| Crystal | Case | Functional | Remark | Result |
|---|---|---|---|---|
| amorphous SiO₂ with 4.1 OH per 100 Å² of surface | reaction Mo(MeCp)(CO)2(NO) → Mo(MeCp)(CO)(NO)* + CO (Mo(MeCp)(CO)2(NO) = dicarbonyl(methylcyclopentadienyl)(nitrosyl)molybdenum) at a full inhibitor layer of (dimethylamino)trimethylsilane (bound by SiMe3(NMe2) + H* → SiC3H9* + C2H7N; 2.8 per nm²), 1.45 nm² cell | r2SCAN+rVV10 | not checked against measurements; one patch of a glass that a learned potential made; the slab has a lower form | ETS − E(separated reactants) 1.82 eV; activation barrier from the adsorbed state 2.39 eV; TS energy on the inhibited surface relative to that on the uninhibited surface, each at its best site 1.02 eV; adsorbed-product state energy with respect to the isolated reactants 1.49 eV; reaction energy from the separated reactants to the separated products 1.62 eV |
| bare W(110) surface | reaction [C4H9S]* + MoO2Cl2 → Cl* + [C4H9S]MoO2Cl* at a full inhibitor layer of butanethiol (bound by BuSH → C4H9S* + ½ H2; 6.1 per nm²), 1.48 nm² cell | r2SCAN+rVV10 | not checked against measurements; the top may be a constrained point on the way into the layer | ETS − E(separated reactants) 1.37 eV |
| amorphous HfO₂ with 6.7 OH per 100 Å² of surface | reaction O-H* + ZnEt2 → O-ZnEt* + C2H6 (ZnEt2 = diethylzinc) at a full inhibitor layer of (dimethylamino)trimethylsilane (bound by SiMe3(NMe2) + H* → SiC3H9* + C2H7N; 2.5 per nm²), 1.19 nm² cell, gas at 10 Pa | transition-state theory on r2SCAN+rVV10 | not checked against measurements; one patch of a glass that a learned potential made; with estimated vibrations | log10 of the net rate per site in s⁻¹ at 150 °C, ignoring competing reactions -0.4; log10 of the net rate per site in s⁻¹ at 250 °C, ignoring competing reactions -0.7; log10 of the net rate per site in s⁻¹ at 350 °C, ignoring competing reactions -0.9 |
| clean TiN(100) | reaction MoCl5 → MoCl4* + Cl* at a full inhibitor layer of acetone (bound by acetone → C3H5O* + ½ H2; 3.4 per nm²), less one molecule per cell,, 1.78 nm² cell | r2SCAN+rVV10 | not checked against measurements | adsorbed-product state energy with respect to the isolated reactants -3.47 eV |
| bare Ru(0001) | reaction Hf(NMe2)4 → Hf(NMe2)3* + NMe2* (Hf(NMe2)4 = tetrakis(dimethylamido)hafnium) at a full inhibitor layer of butyltrihydroxysilane (bound by Si(nBu)(OH)3 → SiC4H11O3* + ½ H2; 5.1 per nm²), 1.57 nm² cell, gas at 10 Pa | transition-state theory on optB88-vdW//r2SCAN+rVV10 | not checked against measurements; a surface atom is drawn up, over an unknown barrier; from a constrained structure, not a true saddle; includes a rearrangement of the surface; its electronic state is in doubt; the inhibitors move aside, over an unknown barrier; with estimated vibrations | log k (base 10, k in s⁻¹) for the surface reaction from the adsorbed state at 250 °C -53.6 |
| amorphous Al₂O₃ with 7.2 OH per 100 Å² of surface | WOCl4 adsorbed on a full inhibitor layer of aniline (bound by aniline + OH* → C6H6N* + H2O; 4.5 per nm²), less one molecule per cell,, 1.11 nm² cell, gas at 10 Pa | transition-state theory on r2SCAN+rVV10 | not checked against measurements; one patch of a glass that a learned potential made; the slab has a lower form; with estimated vibrations | log10 θeq of the intact molecule at 400 °C, neglecting reactions -8.4 |
| bare Mo(110) surface | reaction MoCl5 → MoCl4* + Cl* at a full inhibitor layer of (dimethylamino)dimethyl(3,3,3-trifluoropropyl)silane (bound by SiMe2(C2H4CF3)(NMe2) → SiC7H15NF3* + ½ H2; 2.0 per nm²), less one molecule per cell,, 1.54 nm² cell | optB88-vdW//r2SCAN+rVV10 | not checked against measurements; other bonds change too | adsorbed-product state energy with respect to the isolated reactants -7.06 eV |
| bare Cu(111) | HfCl4 adsorbed on a full inhibitor layer of diethyl disulfide (bound by Et2S2 → 2 C2H5S*; 2.7 per nm²), less one molecule per cell,, 1.48 nm² cell | r2SCAN+rVV10 | the inhibitors move aside, over an unknown barrier; the reference layer relaxed to a lower form | closest Cl···Cu contact, Cl of the molecule to Cu of the surface 2.49 angstrom; shortest hafnium–sulfur distance, from the molecule to an inhibitor 2.71 angstrom; z-position of the precursor Hf relative to the top heavy atom of the undisturbed layer 0.2 angstrom; Bader net charge of the adsorbate -0.15 e |
| a-Si₃N₄ surface bearing 4.3 NH₂ groups and 4.3 NH groups per nm² | reaction [C8H17O3P]H* + Hf(NMe2)4 → [C8H17O3P]Hf(NMe2)3* + HNMe2 (Hf(NMe2)4 = tetrakis(dimethylamido)hafnium) at a full inhibitor layer of octylphosphonic acid (bound by OctPO3H2 + NH2* → PC8H18O3* + NH3; 4.3 per nm²), 1.16 nm² cell, gas at 10 Pa | transition-state theory on HSE06-D3(BJ)//r2SCAN+rVV10 | not checked against measurements; from a constrained structure, not a true saddle; its edge-sharing tetrahedra may be unusually reactive; one patch of a glass that a learned potential made; the slab has a lower form; with estimated vibrations | activation energy for reaction out of the adsorbed state from the Arrhenius equation at 250 °C 4.32 eV; log k (base 10, k in s⁻¹) for the surface reaction from the adsorbed state at 250 °C -33.0; log10 of the reaction probability at 250 °C -47.5 |